DFT results

| crystal | space group | system | method | a-axis length [angstrom] | c-axis lattice parameter [angstrom] | mean dopant–nearest-neighbour distance [angstrom] | ΔV$_{atom}$/V$_{atom}$ [%] |
|---|---|---|---|---|---|---|---|
| potassium tetrabromopalladate(II) | P4/mmm, No. 123 | chlorine atom occupying a bromine lattice site, 1 in every 16 substituted | PBE | 7.519 | 4.418 | 2.345 | -0.861 |